Calculated properties

According to r2SCAN ΔSCF on r2SCAN+rVV10 geometries, a surface Ge atom (bonded to 3 Ge, and to Hf of the adsorbate; 0.4 Å below the adsorbate-free surface's top heavy atom) beside the adsorbed product of the step Hf(NMe2)3* → Hf(NMe2)2* + NMe2* (earlier: Hf(NMe2)4 dissociates at its bond to NMe2) on pristine p(2×2)-reconstructed Ge(100) with buckled dimers (coverage 0.78 per nm²) (remark: its lab check passed, but had no case like this; a 3p hole stands in for the 3d one; the product may have lower forms) has a Ge 3d5/2 binding energy (referenced to the vacuum level of the adsorbate-free surface, calibrated to one measured line) of 33.53 eV, a ΔBE(Ge 3d5/2) vs. the substrate peak of -0.27 eV, a Ge 3d5/2 BE shift from the substrate line (initial-state part only) of -0.26 eV and a relaxation contribution to the Ge 3d5/2 chemical shift with respect to the substrate peak of -0.01 eV.